Calculated properties

CoSi (P63/mmc), started as NiAs type / r2SCAN / average volume per atom: 12.1 A^3/atom
La-Y compound LaY (P-6m2) / PET-OMAD-S (machine-learned potential) / average volume per atom: 32.8 A^3/atom